{"formula": "amorphous InGaZnO_x (In/Ga/Zn molar ratio 1/2/1)", "case": "O atom (bonded to 1 In, 1 Ga and 1 Zn; 3.74 Å from the defect) at an O vacancy (charge 0; the missing O was bonded to 1 In and 2 Ga; nearest metals Ga at 1.5 Å, Ga at 1.8 Å, In at 2.9 Å, In at 2.9 Å and Zn at 3.2 Å)", "xc": "r2SCAN meta-GGA", "remark": "not checked against measurements; a learned potential made the glass; with the core hole its sign may differ", "initial-state O 1s core-level shift (CLS) from the mean O binding energy in the defect-free film [eV]": -0.15, "initial-state O 1s core-level shift (CLS) from the same atom's binding energy in the pristine structure [eV]": 0.04}
{"formula": "amorphous InGaZnO_x (In/Ga/Zn molar ratio 3/2/1)", "case": "O atom (bonded to 1 In and 2 Ga; 2.70 Å from the defect) at an O vacancy with two H 2.1 and 4.1 Å away (charge +2; as one H on metal and a hydroxyl; the missing O was bonded to 1 In and 2 Ga; the metals nearest to the vacant site are Ga at 2.4 Å, In at 2.5 Å, Ga at 2.6 Å, In at 3.2 Å and In at 3.3 Å)", "xc": "r2SCAN meta-GGA", "remark": "not checked against measurements; a learned potential made the glass; without the cell's charged background, about 0.2 eV higher per unit of positive charge; with the core hole its sign may differ", "initial-state O 1s core-level shift (CLS) from the mean O binding energy in the defect-free film [eV]": 0.48, "initial-state O 1s core-level shift (CLS) from the same atom's binding energy in the pristine structure [eV]": 0.49}
{"formula": "amorphous oxide of In and Ga in the atomic ratio 3:1", "case": "O atom (bonded to 4 In; 3.38 Å from the defect) at interstitial H (charge +1; as a hydroxyl; nearest metals Ga at 2.5 Å, In at 2.5 Å, In at 2.6 Å, In at 2.6 Å and In at 3.1 Å)", "xc": "r2SCAN meta-GGA", "remark": "not checked against measurements; a learned potential made the glass; without the cell's charged background, about 0.2 eV higher per unit of positive charge; with the core hole its sign may differ", "initial-state O 1s core-level shift (CLS) from the mean O binding energy in the defect-free film [eV]": 0.15, "initial-state O 1s core-level shift (CLS) from the same atom's binding energy in the pristine structure [eV]": 0.01}
{"formula": "amorphous In-Ga oxide (In:Ga = 1:5)", "case": "O atom (bonded to 3 Ga; 3.66 Å from the defect) at interstitial H (charge -1; as a hydroxyl; nearest metals Ga at 2.4 Å, In at 2.6 Å, Ga at 2.7 Å, Ga at 2.9 Å and Ga at 2.9 Å)", "xc": "r2SCAN meta-GGA", "remark": "not checked against measurements; a learned potential made the glass; metals trap two of the electrons, and in HSE06 such forms are almost never as stable as charge +1; without the cell's charged background, about 0.2 eV higher per unit of positive charge; with the core hole its sign may differ", "initial-state O 1s core-level shift (CLS) from the mean O binding energy in the defect-free film [eV]": 0.26, "initial-state O 1s core-level shift (CLS) from the same atom's binding energy in the pristine structure [eV]": -0.07}
{"formula": "reduced-density amorphous InGaZnO4 (ρ = 5.24 g cm⁻³)", "case": "O atom (bonded to 2 In and 2 Zn; 3.78 Å from the defect) at an O vacancy with one H 2.6 Å away (charge -1; as H on metal; the missing O was bonded to 2 In and 2 Zn; the metals nearest to the vacant site are In at 1.6 Å, In at 2.0 Å, Zn at 2.2 Å, Zn at 2.3 Å and Ga at 3.4 Å)", "xc": "r2SCAN meta-GGA", "remark": "not checked against measurements; a learned potential made the glass; metals trap two of the electrons, and in HSE06 such forms are almost never as stable as charge +1; without the cell's charged background, about 0.2 eV higher per unit of positive charge; with the core hole its sign may differ", "initial-state O 1s core-level shift (CLS) from the mean O binding energy in the defect-free film [eV]": -0.45, "initial-state O 1s core-level shift (CLS) from the same atom's binding energy in the pristine structure [eV]": -0.15}
{"formula": "amorphous InGaZnO_x (In/Ga/Zn molar ratio 1/1/2)", "case": "O atom (bonded to 1 In, 1 Ga and 1 Zn; 3.59 Å from the defect) at interstitial H (charge +1; as a hydroxyl; nearest metals Ga at 2.4 Å, Zn at 2.5 Å, Ga at 2.7 Å, Zn at 2.8 Å and In at 2.9 Å)", "xc": "r2SCAN meta-GGA", "remark": "not checked against measurements; a learned potential made the glass; without the cell's charged background, about 0.2 eV higher per unit of positive charge; with the core hole its sign may differ", "initial-state O 1s core-level shift (CLS) from the mean O binding energy in the defect-free film [eV]": 0.26, "initial-state O 1s core-level shift (CLS) from the same atom's binding energy in the pristine structure [eV]": 0.07}
{"formula": "amorphous oxide of Ga and Zn in the atomic ratio 1:5", "case": "O atom (bonded to 4 Zn; 3.89 Å from the defect) at interstitial H (charge -1; as H on metal; nearest metals Zn at 1.6 Å, Zn at 1.7 Å, Zn at 3.1 Å, Zn at 3.5 Å and Ga at 3.5 Å)", "xc": "r2SCAN meta-GGA", "remark": "not checked against measurements; a learned potential made the glass; usually not the lowest form at this charge; includes a lasting rearrangement of the glass; without the cell's charged background, about 0.2 eV higher per unit of positive charge; with the core hole its sign may differ", "initial-state O 1s core-level shift (CLS) from the mean O binding energy in the defect-free film [eV]": -0.29, "initial-state O 1s core-level shift (CLS) from the same atom's binding energy in the pristine structure [eV]": 0.02}
{"formula": "amorphous InGaZnO_x (In/Ga/Zn molar ratio 2/3/1)", "case": "O atom (bonded to 1 In and 2 Ga; 3.21 Å from the defect) at an O vacancy (charge 0; the missing O was bonded to 1 In and 2 Ga; nearest metals In at 1.3 Å, Ga at 1.8 Å, Ga at 2.4 Å, In at 3.3 Å and Zn at 3.5 Å)", "xc": "r2SCAN meta-GGA", "remark": "not checked against measurements; a learned potential made the glass; with the core hole its sign may differ", "initial-state O 1s core-level shift (CLS) from the mean O binding energy in the defect-free film [eV]": -0.28, "initial-state O 1s core-level shift (CLS) from the same atom's binding energy in the pristine structure [eV]": -0.13}
{"formula": "amorphous InGaZnO_x (In/Ga/Zn molar ratio 1/1/4)", "case": "O atom (bonded to 1 In, 1 Ga and 1 Zn; 2.55 Å from the defect) at interstitial H (charge -1; as H on metal; nearest metals Zn at 1.8 Å, Ga at 1.8 Å, Zn at 2.2 Å, Zn at 2.5 Å and Zn at 2.7 Å)", "xc": "r2SCAN meta-GGA", "remark": "not checked against measurements; a learned potential made the glass; usually not the lowest form at this charge; without the cell's charged background, about 0.2 eV higher per unit of positive charge; with the core hole its sign may differ", "initial-state O 1s core-level shift (CLS) from the mean O binding energy in the defect-free film [eV]": -0.27, "initial-state O 1s core-level shift (CLS) from the same atom's binding energy in the pristine structure [eV]": -0.15}
{"formula": "amorphous oxide of Ga and Zn in the atomic ratio 1:2", "case": "O atom (bonded to 1 Ga and 2 Zn; 3.84 Å from the defect) at an O vacancy (charge 0; the missing O was bonded to 4 Zn; nearest metals Zn at 1.7 Å, Zn at 1.8 Å, Zn at 2.0 Å, Zn at 3.1 Å and Zn at 3.3 Å)", "xc": "r2SCAN meta-GGA", "remark": "not checked against measurements; a learned potential made the glass; with the core hole its sign may differ", "initial-state O 1s core-level shift (CLS) from the mean O binding energy in the defect-free film [eV]": 0.10, "initial-state O 1s core-level shift (CLS) from the same atom's binding energy in the pristine structure [eV]": -0.21}
{"formula": "amorphous InGaZnO_x (In/Ga/Zn molar ratio 1/3/6)", "case": "O atom (bonded to 1 Ga and 2 Zn; 2.90 Å from the defect) at interstitial H (charge +1; as a hydroxyl; nearest metals Zn at 2.3 Å, Ga at 2.5 Å, Ga at 2.6 Å, Zn at 2.7 Å and Ga at 3.1 Å)", "xc": "r2SCAN meta-GGA", "remark": "not checked against measurements; a learned potential made the glass; without the cell's charged background, about 0.2 eV higher per unit of positive charge; with the core hole its sign may differ", "initial-state O 1s core-level shift (CLS) from the mean O binding energy in the defect-free film [eV]": 0.04, "initial-state O 1s core-level shift (CLS) from the same atom's binding energy in the pristine structure [eV]": 0.36}
{"formula": "amorphous oxide of Ga and Zn in the atomic ratio 1:1", "case": "O atom (bonded to 1 Ga and 2 Zn; 3.34 Å from the defect) at an O vacancy (charge +2; the missing O was bonded to 4 Zn; nearest metals Zn at 2.3 Å, Zn at 2.5 Å, Zn at 2.7 Å, Zn at 2.7 Å and Ga at 3.3 Å)", "xc": "r2SCAN meta-GGA", "remark": "not checked against measurements; a learned potential made the glass; without the cell's charged background, about 0.2 eV higher per unit of positive charge; with the core hole its sign may differ", "initial-state O 1s core-level shift (CLS) from the mean O binding energy in the defect-free film [eV]": -0.10, "initial-state O 1s core-level shift (CLS) from the same atom's binding energy in the pristine structure [eV]": 0.31}
{"formula": "amorphous oxide of In and Zn in the atomic ratio 2:1", "case": "O atom (bonded to 2 In and 2 Zn; 3.24 Å from the defect) at an O vacancy holding one H (charge -1; as H on metal; the missing O was bonded to 3 In; nearest metals In at 1.8 Å, In at 2.0 Å, In at 3.0 Å, In at 3.5 Å and Zn at 3.5 Å)", "xc": "r2SCAN meta-GGA", "remark": "not checked against measurements; a learned potential made the glass; it may ionize in a larger cell; metals trap two of the electrons, and in HSE06 such forms are almost never as stable as charge +1; includes a lasting rearrangement of the glass; without the cell's charged background, about 0.2 eV higher per unit of positive charge; with the core hole its sign may differ", "initial-state O 1s core-level shift (CLS) from the mean O binding energy in the defect-free film [eV]": -0.11, "initial-state O 1s core-level shift (CLS) from the same atom's binding energy in the pristine structure [eV]": 0.02}
{"formula": "amorphous InGaZnO_x (In/Ga/Zn molar ratio 2/1/2)", "case": "O atom (bonded to 1 In and 2 Ga; 3.56 Å from the defect) at interstitial H (charge +1; as a hydroxyl; nearest metals Ga at 2.5 Å, Ga at 2.5 Å, Zn at 2.6 Å, In at 2.7 Å and In at 2.7 Å)", "xc": "r2SCAN meta-GGA", "remark": "not checked against measurements; a learned potential made the glass; includes a lasting rearrangement of the glass; without the cell's charged background, about 0.2 eV higher per unit of positive charge; with the core hole its sign may differ", "initial-state O 1s core-level shift (CLS) from the mean O binding energy in the defect-free film [eV]": 0.40, "initial-state O 1s core-level shift (CLS) from the same atom's binding energy in the pristine structure [eV]": -0.14}
{"formula": "amorphous-phase Ga2O3", "case": "O atom (bonded to 3 Ga; 2.70 Å from the defect) at an O vacancy (charge 0; the missing O was bonded to 3 Ga; nearest metals Ga at 1.4 Å, Ga at 1.7 Å, Ga at 2.3 Å, Ga at 3.3 Å and Ga at 3.4 Å)", "xc": "r2SCAN meta-GGA", "remark": "not checked against measurements; a learned potential made the glass; includes a lasting rearrangement of the glass; with the core hole its sign may differ", "initial-state O 1s core-level shift (CLS) from the mean O binding energy in the defect-free film [eV]": -0.10, "initial-state O 1s core-level shift (CLS) from the same atom's binding energy in the pristine structure [eV]": -0.01}
{"formula": "amorphous InGaZnO_x (In/Ga/Zn molar ratio 1/3/2)", "case": "O atom (bonded to 2 Ga and 1 Zn; 2.78 Å from the defect) at an O vacancy holding two H (charge +2; as one H on metal and a hydroxyl; the missing O was bonded to 1 Ga and 3 Zn; nearest metals Zn at 1.8 Å, Zn at 1.9 Å, Ga at 2.2 Å, Zn at 2.9 Å and Ga at 3.3 Å)", "xc": "r2SCAN meta-GGA", "remark": "not checked against measurements; a learned potential made the glass; without the cell's charged background, about 0.2 eV higher per unit of positive charge; with the core hole its sign may differ", "initial-state O 1s core-level shift (CLS) from the mean O binding energy in the defect-free film [eV]": 0.28, "initial-state O 1s core-level shift (CLS) from the same atom's binding energy in the pristine structure [eV]": 0.06}
{"formula": "amorphous Ga-Zn oxide (Ga:Zn = 2:1)", "case": "O atom (bonded to 2 Ga and 2 Zn; 2.57 Å from the defect) at an O vacancy (charge 0; the missing O was bonded to 2 Ga and 1 Zn; nearest metals Zn at 1.3 Å, Ga at 1.6 Å, Ga at 2.8 Å, Ga at 3.2 Å and Ga at 3.5 Å)", "xc": "r2SCAN meta-GGA", "remark": "not checked against measurements; a learned potential made the glass; includes a lasting rearrangement of the glass; with the core hole its sign may differ", "initial-state O 1s core-level shift (CLS) from the mean O binding energy in the defect-free film [eV]": 1.07, "initial-state O 1s core-level shift (CLS) from the same atom's binding energy in the pristine structure [eV]": 0.05}
{"formula": "amorphous oxide of In and Ga in the atomic ratio 2:1", "case": "O atom (bonded to 1 In and 2 Ga; 2.88 Å from the defect) at an O vacancy (charge 0; the missing O was bonded to 2 In and 2 Ga; nearest metals In at 1.7 Å, Ga at 1.7 Å, In at 2.1 Å, Ga at 2.9 Å and Ga at 3.6 Å)", "xc": "r2SCAN meta-GGA", "remark": "not checked against measurements; a learned potential made the glass; includes a lasting rearrangement of the glass; with the core hole its sign may differ", "initial-state O 1s core-level shift (CLS) from the mean O binding energy in the defect-free film [eV]": -0.02, "initial-state O 1s core-level shift (CLS) from the same atom's binding energy in the pristine structure [eV]": -0.18}
{"formula": "amorphous InGaZnO_x (In/Ga/Zn molar ratio 3/1/2)", "case": "O atom (bonded to 2 In and 2 Zn; 2.72 Å from the defect) at interstitial H (charge -1; as a hydroxyl; nearest metals Ga at 2.3 Å, Zn at 2.5 Å, In at 2.6 Å, In at 2.8 Å and Zn at 2.8 Å)", "xc": "r2SCAN meta-GGA", "remark": "not checked against measurements; a learned potential made the glass; it may ionize in a larger cell; metals trap two of the electrons, and in HSE06 such forms are almost never as stable as charge +1; without the cell's charged background, about 0.2 eV higher per unit of positive charge; with the core hole its sign may differ", "initial-state O 1s core-level shift (CLS) from the mean O binding energy in the defect-free film [eV]": -0.22, "initial-state O 1s core-level shift (CLS) from the same atom's binding energy in the pristine structure [eV]": -0.17}
{"formula": "amorphous In-Ga oxide (In:Ga = 1:2)", "case": "O atom (bonded to 1 In and 2 Ga; 3.34 Å from the defect) at an O vacancy (charge 0; the missing O was bonded to 3 Ga; nearest metals Ga at 1.6 Å, Ga at 1.7 Å, Ga at 2.3 Å, Ga at 2.9 Å and Ga at 3.1 Å)", "xc": "r2SCAN meta-GGA", "remark": "not checked against measurements; a learned potential made the glass; with the core hole its sign may differ", "initial-state O 1s core-level shift (CLS) from the mean O binding energy in the defect-free film [eV]": -0.29, "initial-state O 1s core-level shift (CLS) from the same atom's binding energy in the pristine structure [eV]": 0.03}
{"formula": "amorphous InGaZnO_x (In/Ga/Zn molar ratio 2/1/3)", "case": "O atom (bonded to 3 In and 1 Zn; 3.76 Å from the defect) (the lower in shift of 2 such) at interstitial H (charge -1; as a hydroxyl; nearest metals Zn at 2.3 Å, Zn at 2.4 Å, Ga at 2.7 Å, Zn at 2.9 Å and Ga at 3.0 Å)", "xc": "r2SCAN meta-GGA", "remark": "not checked against measurements; a learned potential made the glass; it may ionize in a larger cell; metals trap two of the electrons, and in HSE06 such forms are almost never as stable as charge +1; without the cell's charged background, about 0.2 eV higher per unit of positive charge; with the core hole its sign may differ", "initial-state O 1s core-level shift (CLS) from the mean O binding energy in the defect-free film [eV]": -0.36, "initial-state O 1s core-level shift (CLS) from the same atom's binding energy in the pristine structure [eV]": 0.13}
{"formula": "amorphous oxide of Ga and Zn in the atomic ratio 5:1", "case": "O atom (bonded to 3 Ga; 2.61 Å from the defect) at an O vacancy holding one H (charge -1; as H on metal; the missing O was bonded to 3 Ga; nearest metals Ga at 1.9 Å, Ga at 2.0 Å, Ga at 2.5 Å, Ga at 2.9 Å and Zn at 3.0 Å)", "xc": "r2SCAN meta-GGA", "remark": "not checked against measurements; a learned potential made the glass; metals trap two of the electrons; includes a lasting rearrangement of the glass; without the cell's charged background, about 0.2 eV higher per unit of positive charge; with the core hole its sign may differ", "initial-state O 1s core-level shift (CLS) from the mean O binding energy in the defect-free film [eV]": -0.85, "initial-state O 1s core-level shift (CLS) from the same atom's binding energy in the pristine structure [eV]": -0.35}
{"formula": "amorphous oxide of In and Zn in the atomic ratio 1:3", "case": "O atom (bonded to 2 In and 2 Zn; 2.71 Å from the defect) at an O vacancy holding one H (charge +1; as H on metal; the missing O was bonded to 1 In and 3 Zn; nearest metals In at 1.8 Å, Zn at 2.1 Å, Zn at 2.2 Å, Zn at 2.2 Å and In at 3.3 Å)", "xc": "r2SCAN meta-GGA", "remark": "not checked against measurements; a learned potential made the glass; without the cell's charged background, about 0.2 eV higher per unit of positive charge; with the core hole its sign may differ", "initial-state O 1s core-level shift (CLS) from the mean O binding energy in the defect-free film [eV]": 0.40, "initial-state O 1s core-level shift (CLS) from the same atom's binding energy in the pristine structure [eV]": 0.24}
{"formula": "amorphous oxide of In and Ga in the atomic ratio 1:1", "case": "O atom (bonded to 1 In and 2 Ga; 3.45 Å from the defect) at interstitial H (charge +1; as a hydroxyl; nearest metals Ga at 2.4 Å, Ga at 2.5 Å, In at 2.6 Å, In at 2.6 Å and In at 2.7 Å)", "xc": "r2SCAN meta-GGA", "remark": "not checked against measurements; a learned potential made the glass; without the cell's charged background, about 0.2 eV higher per unit of positive charge; with the core hole its sign may differ", "initial-state O 1s core-level shift (CLS) from the mean O binding energy in the defect-free film [eV]": 0.53, "initial-state O 1s core-level shift (CLS) from the same atom's binding energy in the pristine structure [eV]": -0.02}